Calculated properties

With r2SCAN meta-GGA, we obtain for a (11-22)-oriented NiAs-type AlP surface (P6_3/mmc) a surface energy per unit area of 0.78 J/m2.
With r2SCAN meta-GGA, we obtain for tetragonal Sm8ZrPd7Sb16 (I-4m2) a cell volume per atom of 24.5 Å³/atom.
Calculations on Bi2MgMnO6 (P21/c) with r2SCAN+U yield a heat of formation of -1.86 eV/atom.
Calculations on B-site ordered inverse spinel NiFe2O4 (P4_122) with r2SCAN+rVV10 yield a G of 71 GPa and an E-modulus of 192 GPa. Experimentally, NiFe2O4 (Fd-3m) has a shear modulus of 73.4 GPa (polycrystal, 298 K) and a Young's modulus of 180 GPa.
Calculations on tetragonal Ta2ZnGa2Al3 (P-4m2) with r2SCAN meta-GGA yield a magnetic moment per atom of 0.00 μB/atom.
Calculations on orthorhombic HfCu (Cmcm) with r2SCAN meta-GGA yield a crystallographic density D_x of 11.99 g/cc, an E_hull (compound itself excluded from the hull) of 54 meV/atom, an atomisation energy per atom of 5.29 eV/atom and an electronic density of states at the Fermi level N(E_F) of 0.88 per eV per atom.
Calculations on orthorhombic TiCoPt (Cmcm) with r2SCAN meta-GGA yield a crystallographic density D_x of 12.15 g/cc, an E_hull (compound itself excluded from the hull) of 59 meV/atom, an atomisation energy per atom of 5.64 eV/atom and an electronic density of states at the Fermi level N(E_F) of 0.54 per eV per atom.
With r2SCAN meta-GGA, we obtain for trigonal CaSiTeO6 (P312) a self-trapped hole level depth of 2.20 eV and an energy gain upon hole self-trapping of 0.884 eV.
With r2SCAN meta-GGA, we obtain for a (0 0 1)-oriented tetragonal TmCo2Ge2 surface (I4/mmm) a surface energy per unit area of 1.46 J/m2.
With r2SCAN+rVV10, we obtain for the (11-2) surface of MgSbF5 (C2/c) a surface energy per unit area of 0.51 J/m2.
With r2SCAN meta-GGA, we obtain for Co2TiGe (Fm-3m) a cell volume per atom of 12.2 Å³/atom.
With PBE0, we obtain for Zn7MnHf8F48 (R-3) a cell volume per atom of 16.4 Å³/atom.
Calculations on Ca on Rh's site in RhSe2Cl7 (P21/c) with r2SCAN+rVV10, against HSE06's band edges yield a donor CTL below the CB minimum of 2.26 eV, an energy of the defect's acceptor level (E_VBM = 0) of 1.75 eV and a deepest defect energy level (above the VBM or below the CBM, whichever is closer) of 1.49 eV.
With RPA on RPBE's orbitals, for r2SCAN+rVV10's lowest face, we obtain for rhombohedral InAlO2 (R-3m) a RPA surface energy of 0.71 J/m2.
With band alignment (HSE06, as a correction to r2SCAN), we obtain for the (11-20) surface of MgSnO3 (R3c) (against: InP) a HSE06 CBO vs. InP of -0.68 eV, a HSE06 VBO for holes coming from InP of 3.47 eV and a HSE06 limiting barrier height from InP at the most stable surface of -0.68 eV.
Calculations on tetragonal Er2CuGa (P4/mmm) with r2SCAN meta-GGA (remark: 4f moments left out) yield a magnetic moment per atom of 0.00 μB/atom.